Simulation summary

crystal, symmetry, system, method, result
MgYSiGe2, P3m1, on the lattice of MgYGaGe2, WC, DOS within ~0.2 eV of EF 0.466 states/eV per atom
Sc3In2Al, P4/mmm, -, r²SCAN+SOC, DOS within ~0.2 eV of EF 0.763 states/eV per atom
YZn2Ge, P4/mmm, -, GGA-PBEsol, DOS within ~0.2 eV of EF 0.287 states/eV per atom; Fermi velocity averaged over the Fermi surface 8.882 10⁵ m/s; shear modulus (VRH average) 53.67 GPa; Young's modulus E in the Hill approximation 131.8 GPa; elastic constant C11 151.8 GPa; elastic constant C12 65.90 GPa
TiZrVSe6, R3, -, r²SCAN+SOC, DOS within ~0.2 eV of EF 0.363 states/eV per atom; largest local spin magnetic moment μ_spin 1.444 Bohr magnetons; maximum magnitude of the site-projected orbital moment 0.048 Bohr magnetons